* N5NbZr4 (space group Immm): vdW-DF-cx near-Fermi-level density of states (DOS, window half-width ≈ 0.2 eV) 0.370 states/eV per atom
* LaO6Y3 (space group R3), +2.4% (0001) biaxial strain, out-of-plane dimension fixed: DFT (PBEsol) E_strained − E_unstrained 18.85 meV/atom, ⟨σ_∥⟩ (tension positive) 8.324 GPa
* C2N2Nb3Ti (space group P-6m2): DFT (r2SCAN) c33 631.0 GPa, c44 62.18 GPa
* AuAlBr4 (space group R-3m): PBE+D3 computed band-gap energy 0.00 eV
* AuO6PSn2 (space group Pmm2): WC (remark: doubtful: the gap is so narrow that the bands may be crossed or inverted) computed band-gap energy 0.14 eV
* Nb2Se5 (space group I4/mmm), 2 GPa: DFT (PBEsol) near-Fermi-level density of states (DOS, window half-width ≈ 0.2 eV) 0.501 states/eV per atom
* B1 NZr, (001) biaxial strain, ε = +2%: PET-MAD-S 1.6 (machine-learned potential) lowest zone-centre optic mode frequency (negative when imaginary) 423.8 cm⁻¹
* Ag3In3SbSn (space group Pm), (010) biaxial strain, ε = -2.4%: DFT (r2SCAN) volume 23.6 Å^3/atom